{"compound": "titanium vanadium carbide TiVC2", "space_group": "No. 166", "method": "linear response in r²SCAN", "λ": 0.57}